{"formula": "reaction AlH(N(CH3)2)2* → AlH(N(CH3)2)* + N(CH3)2* on Al-terminated θ-CuAl2(001)", "xc": "harmonic transition-state theory on rev-vdW-DF2", "remark": "this method missed its lab check on barriers", "lg(k_fwd/s⁻¹) at 200 °C": 8.2, "lg(k_fwd/s⁻¹) at 300 °C": 9.2, "lg(k_fwd/s⁻¹) at 400 °C": 9.9, "log10 of the reverse rate constant in s⁻¹ at 300 °C, per site at unit coverages": 10.1, "log10 of the reaction probability per gas-surface collision at 300 °C": 0.0}